First-principles data

Ba5Re3O18N (P6_3cm, #185)
functional: r2SCAN meta-GGA
N quadrupolar coupling magnitude: 0.263 MHz
maximum nitrogen nuclear quadrupole resonance (NQR) frequency: 0.197 MHz

KSrFeCmO6 (F-43m, #216)
functional: r2SCAN+U
O quadrupolar coupling magnitude: 6.79 MHz
maximum oxygen nuclear quadrupole resonance (NQR) frequency: 2.01 MHz